DFT results

PBEsol + harmonic transition-state theory on rescaled r2SCAN geometries and vibrations run on TiSi (Pnma), interstitial He (He_i) diffusion, in the fastest direction, along [010] (remark: not checked against measurements) finished: base-10 logarithm of the diffusivity D (m²/s) at 100 °C = -11.7, base-10 logarithm of the diffusivity D (m²/s) at 400 °C = -9.6, base-10 logarithm of the diffusivity D (m²/s) at 800 °C = -8.7, Arrhenius activation energy E_a of diffusion at 400 °C = 0.34 eV, log10 D_0 (D_0 in m²/s, T = 400 °C) = -7.0
rev-vdW-DF2 run on Al(CH3)2(Cp)(ads) → Al(CH3)2(ads) + Cp(ads) on NiAl(110) with Al/Ni termination (remark: this method missed its lab check; an adsorbate's ring lies on the surface, and has nearly left its metal; no saddle was found on the path) finished: activation energy along the proposed path, from the adsorbed reactant = 0.05 eV
HISS run on nitrogen on the oxygen site near the interface of a-SiO2 on a-InGaZnO4, 6.3 Å into the amorphous InGaZnO4 from interface 2 (remark: one site in one model; a metastable level in HSE06; the glass itself may hold the carrier; the same calculation in HSE06 missed its lab check) finished: E_t − E_v (+1/0), a-InGaZnO4 = 2.81 eV, E_t − E_v (0/-1), a-InGaZnO4 = 2.73 eV
r2SCAN on r2SCAN+rVV10 geometries run on a-InGaZnO4, reaction Ga-O + NH3 → Ga-NH2 + H-O of one molecule with one Ga-O bond, at one 1.91 Å bond picked for a low transition state, with the attacked Ga bonded to 5 O, and the leaving O to 2 Ga and 1 In at angles of 104° and 105° to the bond (remark: barely checked against measurements; a learned potential made the glass; other bonds change too; probably about 0.2 eV too low, to judge by coupled cluster on molecules; the search is unsure in glasses with a metal; includes the molecule's move from another atom, where it may react more easily) finished: activation energy E_a from the lowest-energy pre-reaction state at the bond = 1.04 eV
PBEsol run on pristine Mo(110) slab, band of the scissor of CH2 bonded to C and three Mo (one mode per cell) at the reacting site before the step Et* + H* → C2H6 (earlier: C2H6 dissociates at a bond to H), 1.1 nm² cell (remark: such values missed their lab check in r2SCAN+rVV10) finished: band position (harmonic approximation) = 1260 cm^-1
ωB97M-V/SMD//B3LYP-D4 run on aqueous cleavage of the Si-Si bond of SiF3-SiH2BH3⁻ (a cluster model of boron-doped silicon) by F⁻, 3 further explicit waters, etchant at 1 mol/L, associative path (remark: this method missed its lab check; continuum solvation is poor at so high a charge) finished: complexation free energy at 25 °C (reactant complex minus separated reactants) = 39.8 kJ/mol, free energy of the adduct intermediate relative to the isolated reactants at 25 °C = 15.3 kJ/mol, Gibbs energy of the second transition state relative to the separated reactants (Si-O forms, Si-Si breaks and H transfer, 25 °C) = 131.5 kJ/mol, Gibbs energy ΔG of the post-reactive complex relative to the reactants at infinite separation (25 °C) = -108.2 kJ/mol
r2SCAN on r2SCAN+rVV10 geometries run on pristine InP(110), surface P atom (bonded to 3 In, and to Si of the adsorbate; 0.4 Å below the adsorbate-free surface's top heavy atom) beside reacted SiH2Cl2 (split into ClH2Si (on P) and Cl (on In)), coverage 0.68 per nm² (remark: other products may be lower) finished: initial-state Bader charge of P (no core hole) = -1.21 e, Q_Bader of P (final state, incl. core-hole charge) = -1.13 e
harmonic transition-state theory on RPBE//rev-vdW-DF2 run on Si3H8(ads) → SiH3SiH2SiH2(ads) + H(ads) on Si-terminated CoSi2(111), CO-precovered at 3.6 nm⁻², 1.12 nm² cell finished: log10 of the reverse rate constant in s⁻¹ at 300 °C, per site at unit coverages = 3.8, log10 of the reactive sticking probability at 300 °C, assuming no blocking by the layer = -16.0
rev-vdW-DF2 on r2SCAN+rVV10 geometries run on amorphous Nb2O5, reaction Nb-O + H2S → Nb-SH + H-O of one molecule with one Nb-O bond, at one 1.94 Å bond picked as typical, with the attacked Nb bonded to 7 O, and the leaving O to 2 Nb at an angle of 166° to the bond (remark: the same calculation in r2SCAN+rVV10 missed its lab check on reaction energies; a learned potential made the glass; other bonds change too; the search is unsure in glasses with a metal; the attacked bond doesn't fully break) finished: ΔE_rxn (vs. free molecule + empty glass, negative = favourable) = 0.28 eV
harmonic transition-state theory on rev-vdW-DF2 run on reaction SiH3CH3* → CH3* + SiH3* on Si-terminated MnP-type RhSi(011) (axes b < a < c) precovered with 10.1 F per nm², 1.58 nm² cell (remark: this method missed its lab check on clean surfaces' barriers; the layer has a lower arrangement that the search missed; the saddle has no imaginary mode on a rigid slab; the surface itself rearranges; counts from the reactant's rearranged layer; the top may be too high, as its layer is in a higher form than the reactant's; may include a further rebuilding of the surface) finished: log10 of the reactive sticking probability at 300 °C, assuming no blocking by the layer = -13.4
r2SCAN+rVV10 run on a bilayer of WSSe (S-W-Se from the bottom) on WSSe (Se-W-S from the bottom) with its upper layer shifted 5/12 of the cell's long diagonal from AbA AbA stacking, at +2% biaxial strain, sites lettered from the bottom, anions in capitals, AbA BcB is at 1/3 (remark: not checked against measurements) finished: energy measured from that of the AbA BcB registry = 9.36 meV per unit cell, van der Waals gap (distance between facing atomic planes) = 3.127 Å, electrostatic potential of the top vacuum region relative to the bottom one = -44.7 mV
r2SCAN run on wurtzite-structure AlN containing 4.17 at.% gallium and 4.17 at.% gadolinium relative to total cations, stress-free, one quasi-random Al44Ga2Gd2N48 cell, lowest unconstrained path found for polarization reversal in 48 formula units (remark: not checked against measurements) finished: energy barrier for polarization reversal = 83.6 meV per formula unit